## bare Ru(0001) versus amorphous HfO2 with 6.7 OH per nm², initial uptake of bis(ethylcyclopentadienyl)ruthenium after the inhibitor butanal (100 Pa; a layer with a one-molecule gap in each cell wherever it stays), precursor at 10 Pa
transition-state theory on optB88-vdW//r2SCAN+rVV10 (no better than guessing on published processes) results
remark: r2SCAN+rVV10 missed its lab check on sticking probabilities; first steps on ideal surfaces, not a film's selectivity; one patch of a glass that a learned potential made; the limits are for a further step that takes 1 s or no time; this approach missed its lab check on selectivity; uptake on HfO2 is rough; uptake on Ru(0001) may be too high
lower estimate of log10 of the relative uptake rate, Ru(0001) vs. HfO$_2$, at T = 150 °C: 0.0
lower estimate of log10 of the relative uptake rate, Ru(0001) vs. HfO$_2$, at T = 250 °C: 0.0
upper end of the range of log10(rate on Ru(0001) / rate on HfO$_2$) for uptake at 150 °C: 13.0
upper end of the range of log10(rate on Ru(0001) / rate on HfO$_2$) for uptake at 250 °C: 10.7